Calculated properties

With r2SCAN, we obtain for an O atom (bonded to 3 In; to 3 In and 1 Ga without the defect; 3.22 Å from the defect) at an O vacancy holding two H (charge +2; as one H on metal and a hydroxyl; the missing O was bonded to 3 In and 1 Zn; nearest metals In at 2.1 Å, In at 2.1 Å, In at 2.6 Å, Zn at 2.7 Å and In at 3.6 Å) in amorphous In-Ga-Zn oxide (In:Ga:Zn = 5:1:3) (remark: such values missed their lab check; a learned potential made the glass; includes a lasting rearrangement of the glass) a ¹⁷O quadrupole coupling constant (C_Q) of 2.53 MHz and a quadrupole asymmetry parameter η of 0.78.

Calculations on the O_C–H_i complex in 4H-SiC (4H polytype, charge +1, C1 symmetry, local vibrational mode: the highest of 4, mainly a stretch of Si-H) with r2SCAN (remark: the structure may be metastable in r2SCAN; rough, as the stretch pulls hard on its neighbours) yield a vibrational frequency in the harmonic approximation of 2210 1/cm and a harmonic LVM frequency ω after D-for-H substitution at the defect of 1584 1/cm.

With PBEsol on r²SCAN+rVV10 geometries, we obtain for a freestanding (100)-oriented HfO2 thin film 6 cation layers thick, cut from the ferroelectric orthorhombic Pca2_1 phase (polarization axis c, 1×2 in-plane supercell, no surface passivation, 2 Hf replaced by Y plus 1 O vacancy per 51 Å², substitution in the cation layer nearest the surface) (remark: the same calculation in r2SCAN+rVV10 missed its lab check; the doped film is only metastable; the doped film is only metastable with the dopants in the middle) an energy change on moving Y from the middle of the film to this layer (negative if favorable) of -0.545 eV per Y.

With HSE06, we obtain for Re on Si's site in zinc-blende GeSi (F-43m) a ZPL of the conduction-band-to-defect transition (initial charge state 0) of 0.68 eV.

With transition-state theory on optB88-vdW//r²SCAN+rVV10, we obtain for the reaction HfCp(OMe)3 → Hf(C5H5)(OMe)2* + OMe* (HfCp(OMe)3 = (cyclopentadienyl)trimethoxohafnium) at a full inhibitor layer of bis(dimethylamino)dimethylsilane (bound by SiMe2(NMe2)2 → SiC6H17N2* + ½ H2; 1.9 per nm²) on clean Ru(0001) surface (1.57 nm² supercell, gas pressure 10 Pa) (remark: not checked against measurements; the inhibitors move aside, over an unknown barrier; with estimated vibrations) a base-10 logarithm of the unimolecular rate constant from the adsorbed state in s⁻¹ at 250 °C of -15.0.

Calculations on the splitting of Co(CO)3(NO)* into Co(CO)3* and NO* on the CoSi2(111) surface with silicon as the outermost layer with harmonic transition-state theory on RPBE//rev-vdW-DF2 (remark: the path may rise further; only an estimate, as no saddle converged) yield a log10 of the reverse rate coefficient in s⁻¹ per surface site at 300 °C, for unit coverages of the reacting species of 1.7 and a log10 of the reaction probability per incident gas molecule at 300 °C of -13.9.

Calculations on an N atom in an interstitial site at the Σ11 (113) symmetric tilt grain boundary with tilt axis [1-10] in fluorite NiSi2 (preferred interstitial site, areal solute density 1/0.72 nm⁻²) with r2SCAN (remark: not checked against measurements) yield a segregation energy from the NiSi2 lattice interior, interstitial reference site (negative = stable segregation) of -1.74 eV.

Calculations on AlHI2 adsorbed on Al/Sc-terminated Al3Sc(111) with detailed balance with unit sticking on rev-vdW-DF2 (remark: this method missed its lab check on binding energies; some starts fell apart, so it may be short-lived) yield a log10 of the thermal desorption rate constant k_des in s⁻¹ at 200 °C of -6.3, a log10 of the thermal desorption rate constant k_des in s⁻¹ at 300 °C of -2.3 and a log10 of the thermal desorption rate constant k_des in s⁻¹ at 400 °C of 0.4.

With r²SCAN+rVV10, we obtain for a substrate-free HfO2 film 5 cation layers thick, cut parallel to the (-111) plane of the monoclinic P21/c crystal (5 H2O adsorbed on each surface per 44 Å² cell) (remark: not checked against measurements) a mean metal–ligand bond length of surface OH species attached to 2 metal centres of 2.16 angstrom, a mean Bader charge of surface μ_2-OH of -0.69 e, a mean Bader charge on H2O at the surface with no bonds to cations of 0.00 e, a mean surface M–(μ_1-H2O) distance of 2.32 angstrom and an average Bader charge of surface H2O bonded to 1 cation of 0.01 e.

With PBEsol at r²SCAN's lattice, we obtain for the In_Si–O_i complex in c-Si (charge state 0, Cs symmetry) an O–Si separation averaged over 2 neighbours of the defect's oxygen atom (64-site supercell, single-k-point sampling) of 1.646 angstrom.

With HSE06-D3(BJ)//r²SCAN+rVV10, we obtain for the etch step (*Ge)3GeH + H2O(g) → (*Ge)3Ge(OH) + H2(g) (H2O replacing H) on H-terminated Ge(111) (one H per surface Ge atom) (cell area 1.25 nm²) (remark: r2SCAN+rVV10 missed its lab check on barriers) an activation barrier relative to the adsorbed reactants of 1.85 eV, a TS energy relative to isolated reactants of 1.72 eV, a reverse activation barrier with respect to the adsorbed final state of 1.68 eV and an effective barrier (largest energy rise from an earlier to a later state along the pathway, including desorption) of 1.85 eV.

With r²SCAN+rVV10, we obtain for the etch step (*O)3Si(OCH3) + HF(g) → (*O)3SiF + CH3OH(g) (HF replacing OCH3) on α-cristobalite SiO2(101) with 4.9 single silanols per nm² (1.63 nm² cell) (remark: this method missed its lab check on barriers) an activation barrier relative to the adsorbed reactants of 1.13 eV, a TS energy relative to isolated reactants of 0.37 eV and a reverse activation barrier with respect to the adsorbed final state of 1.27 eV.

Calculations on NiAl (Pm-3m) (in shear on (123) along [11-1], other stresses relaxed) with r2SCAN yield a small-strain shear modulus of 55 GPa.

Calculations on the Ga_Hf–N_O complex in HfZrO4 (Pc, #7) (polar orthorhombic polymorph, (001) planes occupied alternately by hafnium and zirconium, defect of net charge -2 at the oxygen position 2.12 to 2.24 Å from 2 Hf and 2.15 to 2.26 Å from 2 Zr) with r2SCAN (remark: such values missed their lab check) yield an initial-state O 1s core-level shift ΔEB with respect to the perfect crystal for the atom at 3.0 Å from the defect centre of -0.20 eV, an initial-state O 1s core-level shift ΔEB with respect to the perfect crystal for the atom at 3.3 Å from the defect centre of -0.21 eV, an initial-state O 1s core-level shift ΔEB with respect to the perfect crystal for the atom at 3.4 Å from the defect centre of -0.36 eV, an initial-state O 1s core-level shift ΔEB with respect to the perfect crystal for the atom at 3.5 Å from the defect centre of -0.30 eV and an initial-state O 1s core-level shift ΔEB with respect to the perfect crystal for the atom at 3.6 Å from the defect centre of -0.30 eV.

Calculations on Mo/N-terminated β-Mo2N(001) with adsorbed MoOBr with rev-vdW-DF2 yield a ΔZPE_ads of 0.05 eV, a net adsorbate charge (Bader partitioning of the electron density) of -0.72 e, an adsorption-induced work function shift Δφ for a surface area of 1.08 nm² per adsorbate of 0.13 eV and a highest harmonic wavenumber of the adsorbate of 724 1/cm.

With r²SCAN+rVV10, we obtain for the added Ag atom (originally bonded to 3 Ag) carrying 1 I and 1 PMe3 on Ag(111) with an adatom (1.80 nm² supercell) a q_Bader(Ag) of 0.14 e, a Q_Bader(ligands, total) of -0.12 e, a displacement of the Ag atom toward the vacuum of 0.08 angstrom, a shortest Ag-surface bond distance, d_min of 2.74 angstrom and a number of remaining Ag–surface bonds of 3.